Calculated properties

1. Ca<sub>4</sub>N<sub>2</sub>S (space group Cmcm): HSE06 + spin-orbit coupling intrinsic carrier concentration n<sub>i</sub> at T = 900 K 7.9e+14 cm^-3
2. cubic diamond (C), As-P pair (As<sub>C</sub>–P<sub>C</sub>): HSE06 hybrid DFT (remark: shallow levels aren't counted) highest stable charge state 2 e
3. Ag<sub>2</sub>CdSnSe<sub>3</sub>S (space group Cm), S vacancy (V<sub>S</sub>): HSE06 hybrid DFT (remark: further charges may be stable) trap level E<sub>t</sub> − E<sub>v</sub> (2+/0) 0.18 eV, trap depth E<sub>c</sub> − E<sub>t</sub> (2+/0) 0.64 eV
4. K<sub>2</sub>HgF<sub>6</sub> (space group P-3m1): r2SCAN meta-GGA mercury electric field gradient (V<sub>zz</sub>) 6.75 ×10²¹ V/m², η<sub>Q</sub>(Hg) 0.02
5. K8Br4Cl3 (space group C2/m): r²SCAN+rVV10 m<sub>h</sub>* (⊥ ab plane) 3.0 m0, hole effective mass along b 3.0 m0, m<sub>h</sub>* along a 10 m0
6. Rb3Y3NpS8 (space group R-3m): r²SCAN+rVV10 electron occupation of the 3p subshell per sulfur atom 4.8, barycentre of the filled part of the S 3p band referenced to the valence band edge E<sub>v</sub> -1.81 eV
7. V<sub>2</sub>Co<sub>2</sub>Pd (space group P4/mbm): r2SCAN meta-GGA mean spins by Hirshfeld partitioning (Co) 0.69 μB
8. ZnNiP<sub>4</sub>O<sub>12</sub> (space group C2/c), temperature: 600 K: r²SCAN+U phonon frequency below which 50% of the heat is carried 58 cm^-1, phonon frequency below which 90% of the heat is carried 437 cm^-1
9. EuGa2As2O7 (space group R32): r2SCAN meta-GGA rms displacement of Eu along c at 298 K 0.101 Å, Eu RMS displacement ⊥ c at 298 K 0.102 Å, rms displacement of Ga along c at 298 K 0.107 Å, Ga RMS displacement ⊥ c at 298 K 0.091 Å, rms displacement of As along c at 298 K 0.105 Å, As RMS displacement ⊥ c at 298 K 0.096 Å
10. α-V<sub>2</sub>O<sub>5</sub>, Si-on-vanadium substitution (Si<sub>V</sub>): r²SCAN+rVV10 with HSE06 band edges trap level E<sub>t</sub> − E<sub>v</sub> (2+/+) 1.23 eV, trap depth E<sub>c</sub> − E<sub>t</sub> (2+/+) 2.03 eV
11. Y(0001)/lithium niobate-structured LiTaO<sub>3</sub>(11−20): r²SCAN+rVV10 (remark: this method failed its lab check) ideal work of separation 2.11 J/m², min(W<sub>sep</sub>, 2γ_metal) 2.11 J/m², θ<sub>c</sub> 42 deg
12. rhombohedral LaAlO<sub>3</sub> (space group R-3c), Mg-Mg pair (Mg<sub>Al</sub>–Mg<sub>Al</sub>): HSE06 hybrid DFT (remark: a level of Mg_Al–Mg_Al may be missing) association energy for E<sub>F</sub> = E<sub>v</sub> + E<sub>g</sub>/2 (positive if bound) -0.27 eV, association energy for n-type limit, E<sub>F</sub> = E<sub>c</sub> (positive if bound) -0.27 eV